{"formula": "La2Y2Sn2O (lanthanum yttrium tin oxide)", "sg": "I4/mmm", "case": "neutral missing O atom (v_O), 35-atom cell, from the pure elements", "xc": "r2SCAN", "formation energy [eV]": 6.7}